crystal & space group & method & net spin moment [μB/atom] \\
\hline
MgLiB$_{15}$C$_{3}$N$_{12}$ & R$\bar{3}$ & r2SCAN & 0.00 \\
Li4MgSi2 & R-3m & r2SCAN+rVV10 & 0.00 \\
Ge$_{3}$Nb$_{3}$O$_{14}$ & P$\bar{1}$ & r2SCAN & 0.00 \\
Mo$_{5}$AgBa$_{4}$O$_{20}$ & P$\bar{1}$ & r2SCAN+U & 0.00 \\